compound & space group & system & theory & remark & result \\
\hline
HfZrO4 & Pc & Ta on Hf's site next to interstitial H, polar orthorhombic phase, Hf and Zr in alternate (001) planes, charge -2, C1 symmetry, local vibrational mode: the 2nd highest of 3 & HSE06 at r²SCAN's lattice & - & mode frequency (harmonic) 1348 1/cm \\
bare RuAl(110) & - & F atom (bonded to C; one of 6 alike) of intact adsorbed hexafluoroacetylacetone (enol), coverage 1.00 per nm² & PBEsol ΔSCF on r²SCAN+rVV10 geometries & its lab check passed, but had no case like this & F 1s XPS peak position on a Fermi-referenced binding-energy scale calibrated with one measured line 687.41 eV \\
gas-phase ion-pair formation e⁻ + NEtMe → CH3CH2NCH2⁺ + H⁻ + e⁻ & - & parent molecule: ethylmethylaminyl radical & CCSD(T)//ωB97X-D3(BJ) & not checked against measurements & thermodynamic energy threshold E$_{thr}$ at 0 K 9.64 eV \\
amorphous SiO2 with 4.1 OH per nm² & - & MoO2Cl2 adsorbed on a full inhibitor layer of methanesulfonic acid (bound by MeSO3H + OH* → CH3SO3* + H2O; 3.4 per nm²), less one molecule per cell,, 1.45 nm² cell & r²SCAN+rVV10 & not checked against measurements; one patch of a glass that a learned potential made; the slab has a lower form & non-dissociative adsorption energy (negative if bound) -0.71 eV \\
amorphous In-Ga-Zn oxide (In:Ga:Zn = 1:3:6) & - & Zn atom (bonded to 4 O at 1.92 to 2.01 Å), defect-free, quenched sample 3 & HSE06 on r²SCAN geometries & such values missed their lab check; a learned potential made the glass; the sign means little, as η is near 1 & C_Q (e²qQ/h) of ⁶⁷Zn -13.8 MHz \\
single Ir adatom on freestanding graphene with one C vacancy, lattice expanded 6% in both in-plane directions & - & at the top of the penetration barrier & r²SCAN+rVV10 & - & normal distance to the central plane of the 2D layer 0.00 Å; electrons lost by Ir according to Bader charge analysis 0.45 e; minimum Ir–C separation 1.84 Å; ΔE$_{def}$(sheet) 0.36 eV \\
a-TiO$_2$ (4.1 OH/nm²) & - & reaction O-H* + Hf(NMe2)4 → O-Hf(NMe2)3* + HNMe2 (Hf(NMe2)4 = tetrakis(dimethylamido)hafnium) at a full inhibitor layer of bis(dimethylamino)dimethylsilane (bound by SiMe2(NMe2)2 + H* → SiC4H12N* + C2H7N; 2.0 per nm²), less one molecule per cell,, 1.46 nm² surface unit cell, gas-phase pressure of 10 Pa & transition-state theory on rev-vdW-DF2//r²SCAN+rVV10 & not checked against measurements; an unconfirmed saddle; one patch of a glass that a learned potential made; with estimated vibrations & base-10 logarithm of the per-site net rate in s⁻¹ at 150 °C, assuming no competing reactions 3.4; base-10 logarithm of the per-site net rate in s⁻¹ at 250 °C, assuming no competing reactions 1.8; base-10 logarithm of the per-site net rate in s⁻¹ at 350 °C, assuming no competing reactions 0.5 \\
CH3C(CH3)NC adsorbed on Ni/Si-terminated NiSi(111) & - & - & RPBE//rev-vdW-DF2 & the same calculation in rev-vdW-DF2 missed its lab check & formation energy referenced to gas-phase CH$_4$, NH$_3$ and H$_2$ 5.23 eV \\
an isolated pair of neutral Zn and Ir atoms & - & lowest electronic state found & scalar-relativistic r²SCAN & - & HOMO level at 1.4 Å separation -4.74 eV; HOMO level at 1.5 Å separation -4.38 eV; HOMO level at 1.6 Å separation -4.24 eV; HOMO level at 1.8 Å separation -4.29 eV; HOMO level at 2 Å separation -4.73 eV; HOMO level at 2.2 Å separation -4.92 eV \\
zincblende aluminum phosphide & - & $\mathrm{Mo_{i}}$ & r2SCAN & the spin is unsure; a lower state may be missing & number of unpaired electrons in the +3 charge state 3; number of unpaired electrons in the +2 charge state 2; number of unpaired electrons in the +1 charge state 1; number of unpaired electrons in the 0 charge state 0.0; local magnetic moment on the Mo atom in charge state +3, within its PAW sphere 2.06 μB; local magnetic moment on the Mo atom in charge state +2, within its PAW sphere 1.37 μB \\
diffusion of the Al vacancy in bulk Al3Sc & - & - & r2SCAN & this method missed its lab check & E$_{mig}$ 1.05 eV \\
B1-phase ZnO with Li occupying 4.17% and Ga occupying 4.17% of cation sites & - & 0 GPa, Zn$_{44}$Li$_2$Ga$_2$O$_{48}$ quasirandom supercell, single configuration & LDA & not checked against measurements & unit-cell dimension a 4.205 Å \\
Si-terminated bare CoSi$_2$(111) surface (outermost trilayer Si-Co-Si) & - & surface Co atom (bonded to H and 7 Si, and to C of the adsorbate; 0.4 Å below the adsorbate-free surface's top heavy atom) beside intact adsorbed MgCp2, 0.91 nm⁻² coverage & PBEsol ΔSCF on r²SCAN+rVV10 geometries & its lab check passed, but had no case like this; partly dissociated, with a bond stretched by over 18% & Co 2p3/2 core-level shift with respect to the substrate line -0.09 eV \\
Ru(0001) slab with H adatoms in threefold fcc sites at full monolayer coverage & - & C atom (in C6H18N3Sn; bonded to 3 H and N; one of 6 alike) of reacted Sn(NMe2)4 (split into C6H18N3Sn (on Ru) and C2H7N (with H from the slab, with no bond to the surface)), 0.99 nm⁻² coverage & r²SCAN ΔSCF on r²SCAN+rVV10 geometries & its lab check passed, but had no case like this; other products may be lower; the hole is probably overscreened in this small cell; a charge-transfer final state, so the main line may lie higher & C 1s XPS peak position on a Fermi-referenced binding-energy scale calibrated with one measured line 285.37 eV \\
gas-phase dissociative ionization e⁻ + AlCl2(dmp) → AlCl(dmp) + Cl⁺ + 2 e⁻ & - & dmp: 3-dimethylaminopropyl & r²SCAN-D4//ωB97X-D3(BJ) & not checked against measurements & thermodynamic energy threshold E$_{thr}$ at 0 K 18.35 eV \\
appearance of F⁺ from gaseous TiF$_3$ under electron impact (co-products: TiF$_2$ + 2 e⁻) & - & - & CCSD(T)//ωB97X-D3(BJ) & not checked against measurements & thermodynamic energy threshold E$_{thr}$ at 0 K 23.80 eV \\